Calculated properties

Q: What does r2SCAN+U give for IrCrO4 in P2/c, #13?
A: The plasma frequency is 1.57 eV, the rms Fermi velocity ⟨v_F²⟩^(1/2) is 1.72 ×10⁵ m/s, the electrical resistivity times electron MFP is 36.9 ×10⁻¹⁶ Ω m², the ωp,min is 1.36 eV, the largest intraband plasma frequency is 1.88 eV and the ρ × λ (best axis) is 27.2 ×10⁻¹⁶ Ω m².

Task: estimate the DFT (r2SCAN) result for ZnHfSc in I4mm, #107.
Answer: plasma frequency 3.18 eV, rms Fermi velocity ⟨v_F²⟩^(1/2) 2.96 ×10⁵ m/s, electrical resistivity times electron MFP 15.5 ×10⁻¹⁶ Ω m², ωp,min 2.04 eV, largest intraband plasma frequency 3.61 eV and ρ × λ (best axis) 12.1 ×10⁻¹⁶ Ω m²

Task: estimate the DFT (r2SCAN) result for InCo2Dy in Pmma, #51.
Answer: plasma frequency 2.66 eV, rms Fermi velocity ⟨v_F²⟩^(1/2) 3.01 ×10⁵ m/s, electrical resistivity times electron MFP 22.5 ×10⁻¹⁶ Ω m², ωp,min 1.36 eV, largest intraband plasma frequency 3.50 eV and ρ × λ (best axis) 14.6 ×10⁻¹⁶ Ω m²

Q: What does r2SCAN+rVV10 give for Sc3MnK4Te8 in R-3m, #166?
A: The plasma frequency is 0.92 eV, the rms Fermi velocity ⟨v_F²⟩^(1/2) is 2.37 ×10⁵ m/s, the electrical resistivity times electron MFP is 150 ×10⁻¹⁶ Ω m², the ωp,min is 0.24 eV, the largest intraband plasma frequency is 1.12 eV and the ρ × λ (best axis) is 103 ×10⁻¹⁶ Ω m².

Task: estimate the DFT (r2SCAN) result for Zn5RhZr6 in Immm, #71.
Answer: plasma frequency 2.02 eV, rms Fermi velocity ⟨v_F²⟩^(1/2) 2.18 ×10⁵ m/s, electrical resistivity times electron MFP 28.6 ×10⁻¹⁶ Ω m², ωp,min 1.85 eV, largest intraband plasma frequency 2.25 eV and ρ × λ (best axis) 23.8 ×10⁻¹⁶ Ω m²

Q: What does DFT (r2SCAN) give for Ti8Sn2Bi in C2/m?
A: The plasma frequency is 1.09 eV, the rms Fermi velocity ⟨v_F²⟩^(1/2) is 1.14 ×10⁵ m/s, the electrical resistivity times electron MFP is 53.8 ×10⁻¹⁶ Ω m², the ωp,min is 0.82 eV, the largest intraband plasma frequency is 1.29 eV and the ρ × λ (best axis) is 43.8 ×10⁻¹⁶ Ω m².

Q: What does DFT (r2SCAN) give for RuRh2Pd in R-3m?
A: The plasma frequency is 7.64 eV, the rms Fermi velocity ⟨v_F²⟩^(1/2) is 5.81 ×10⁵ m/s, the electrical resistivity times electron MFP is 5.11 ×10⁻¹⁶ Ω m², the ωp,min is 6.01 eV, the largest intraband plasma frequency is 8.33 eV and the ρ × λ (best axis) is 4.21 ×10⁻¹⁶ Ω m².

Q: What does DFT (r2SCAN) give for AgTiB in R3m, #160?
A: The plasma frequency is 1.77 eV, the rms Fermi velocity ⟨v_F²⟩^(1/2) is 1.95 ×10⁵ m/s, the electrical resistivity times electron MFP is 36.5 ×10⁻¹⁶ Ω m², the ωp,min is 1.19 eV, the largest intraband plasma frequency is 2.00 eV and the ρ × λ (best axis) is 28.9 ×10⁻¹⁶ Ω m².